Computed values

reaction Ru(cymene)(tmm)(g) + 14 HCOOH(g) → Ru(s) + 28 CO(g) + 24 H2(g), cymene: p-cymene, tmm: trimethylenemethane | CCSD(T) with measured sublimation enthalpies | reaction enthalpy at 298 K: 20.55 eV
reaction CoCp(CO)2(g) + 5/2 H2(g) → Co(s) + CH3CHCH2(g) + C2H4(g) + 2 CO(g) | ωB97M(2) with measured sublimation enthalpies (remark: the same calculation in ωB97M-V missed its lab check) | reaction enthalpy at 298 K: 2.28 eV
reaction Mo((CH3)3CN)2(N(CH3)2)2(g) + 3/2 CH3OH(g) → Mo(s) + 4 HCN(g) + 3/2 CO(g) + 8 CH4(g) | ωB97M-V with measured sublimation enthalpies (remark: this method missed its lab check) | reaction enthalpy at 298 K: 1.26 eV
the reaction RhCl(PF3)2(g) + O2(g) → Rh(s) + 2 POF3(g) + 1/2 Cl2(g) | ωB97M(2) with measured sublimation enthalpies (remark: the same calculation in ωB97M-V missed its lab check) | reaction enthalpy at 298 K: -5.13 eV
reaction Mo(CO)6(g) + Si2Cl6(g) + 3 H2(g) → MoSi2(s) + 6 CO(g) + 6 HCl(g) | ωB97M(2) with measured sublimation enthalpies and rev-vdW-DF2's formation energy of the solid (remark: the same calculation in ωB97M-V missed its lab check) | reaction enthalpy at 298 K: 5.82 eV
reaction TiCpCl3(g) + 5 AlH3(N(CH3)3)(g) → Al3Ti(s) + AlCp(g) + AlCl3(g) + 5 N(CH3)3(g) + 15/2 H2(g) | ωB97M(2) with measured sublimation enthalpies and rev-vdW-DF2's formation energy of the solid (remark: the same calculation in ωB97M-V missed its lab check) | reaction enthalpy at 298 K: 1.21 eV
the reaction Ni(dmap)2(g) + 2 SiH3CH3(g) → NiSi2(s) + CH3N(CH3)CH2C(CH3)O(g) + CH3NCH2(g) + HCHO(g) + C2H2(g) + 5 H2(g) + 2 CH3(g), dmap: 1-dimethylamino-2-propoxide | ωB97M(2) with measured sublimation enthalpies and rev-vdW-DF2's formation energy of the solid (remark: the same calculation in ωB97M-V missed its lab check) | reaction enthalpy at 298 K: 8.60 eV